* As4Se4I3Br in Cm: MACE-MPA-0+D3(BJ) (machine-learned potential) shear modulus (Hill average) 9.90 GPa, Young's modulus (Hill average) 26.21 GPa, highest zone-centre vibration of the computed cell 250.7 cm⁻¹, energy of mixing from AsSeBr and AsSeI in the P21/m structure 1.671 meV/atom, Poisson's ratio (Hill average) 0.324
* CoCa<sub>3</sub>C<sub>4</sub> in C2/m: DFT (PBEsol) (remark: without LO-TO splitting) top optical phonon 1625 cm⁻¹
* Mg2Zn3Se3Te2 in R3m: r2SCAN meta-GGA volume 26.6 Å³ per atom
* GaAl2P2As in I-4m2: mTASK (remark: doubtful) mean electron mass 0.35 electron masses
* W<sub>2</sub>YCsO<sub>8</sub> in P-3m1: DFT (PBEsol) (remark: without LO-TO splitting) top optical phonon 987 cm⁻¹
* B20 nickel monosilicide in P2<sub>1</sub>3, +2.4% uniaxial strain along [111]: r2SCAN meta-GGA lattice constant a 4.478 Å, density 6.423 g/cm³, mean distance to the nearest neighbour 2.341 Å, shortest distance from Si to its first shell of neighbours 2.330 Å, longest distance from Si to its first shell of neighbours 2.443 Å, mean transverse strain -0.775 % [lab value: unstrained NiSi (B31 (MnP type), Pnma): density 5.86 g/cm³]
* VTiZr<sub>4</sub>Hf<sub>2</sub>N<sub>4</sub> in Imm2: HSE06 hybrid DFT computed band gap 0.00 eV
* Co<sub>3</sub>Ta<sub>4</sub> in P6/mmm: PET-OMat-S (machine-learned potential) energy of formation -0.17 eV per atom